Computed values

The reaction MoCl5 → MoCl4* + Cl* at a full inhibitor layer of acetic acid (bound by AcOH → C2H3O2* + ½ H2; 7.2 per nm²) on bare platinum(111) (1.67 nm² cell) was studied in optB88-vdW//r2SCAN+rVV10 (remark: not checked against measurements; a surface atom is drawn up, over an unknown barrier; an inhibitor lifts off the surface, over an unknown barrier; an unconfirmed saddle; includes a rearrangement of the surface; the inhibitors move aside, over an unknown barrier), where its transition-state energy (relative to the separated reactants) equals 0.68 eV and its shift of the transition-state energy by the inhibitor (inhibited less uninhibited surface, each at its best site) equals 3.03 eV.
Within r2SCAN+rVV10, the reaction [C5H13O2Si]* + Mo(PhEt)2 → [C5H13O2Si]Mo(PhEt)* + PhEt (Mo(PhEt)2 = bis(ethylbenzene)molybdenum) at a full inhibitor layer of trimethoxy(propyl)silane (bound by Si(nPr)(OMe)3 → SiC5H13O2* + CH2O* + ½ H2; 2.0 per nm²) on bare molybdenum(110) (1.54 nm² cell) (remark: not checked against measurements; from a constrained structure, not a true saddle) is found to have a transition-state energy (relative to the separated reactants) of 1.00 eV and an activation barrier (from the adsorbed state) of 1.85 eV.
Within optB88-vdW//r2SCAN+rVV10, the reaction RuO4 → RuO3* + O* at a full inhibitor layer of 1,3-dimethylimidazol-2-ylidene (bound by IMe → C5H7N2* + ½ H2; 3.8 per nm²) on bare Ru(0001) (1.57 nm² cell) (remark: not checked against measurements; from a constrained structure, not a true saddle; its electronic state is in doubt; the inhibitors move aside, over an unknown barrier; the top may be a constrained point on the way into the layer) is found to have a transition-state energy (relative to the separated reactants) of -1.92 eV and a shift of the transition-state energy by the inhibitor (inhibited less uninhibited surface, each at its best site) of 2.64 eV.
Within r2SCAN+rVV10, the reaction Si-O + H2O → Si-OH + H-O of one molecule with one Si-O bond in densified SiO2 glass (at one 1.61 Å bond picked as typical, with the attacked Si bonded to 4 O, and the leaving O to 2 Si at an angle of 143° to the bond) (remark: barely checked against measurements; the glass is a bond-switching model; probably about 0.2 eV too low, to judge by coupled cluster on molecules) is found to have a transition-state energy (relative to the free gas and the empty glass) of 1.59 eV.